Calculated properties

Formula; Symmetry; Case; Method; Result
wolframite InTaO4; P2/c, #13; -; r2SCAN meta-GGA; "work of adhesion at the interface with Ag(111) calculated with the r2SCAN functional 0.61 J/m^2; interfacial energy with Ag(111) (r2SCAN) 1.26 J/m^2; r2SCAN wetting ratio with Ag(111) 0.34"
K2Ca(SeO3)2; R-3m, #166; partner: Ag(111); r2SCAN meta-GGA; "work of adhesion at the interface with Ag(111) calculated with the r2SCAN functional 0.07 J/m^2; r2SCAN wetting ratio with Ag(111) 0.04; interfacial energy with Ag(111) (r2SCAN) 1.09 J/m^2"
RaCa2O3; P-3m1; -; r2SCAN meta-GGA; "work of adhesion at the interface with Ag(111) calculated with the r2SCAN functional 0.36 J/m^2; interfacial energy with Ag(111) (r2SCAN) 0.94 J/m^2; r2SCAN wetting ratio with Ag(111) 0.20"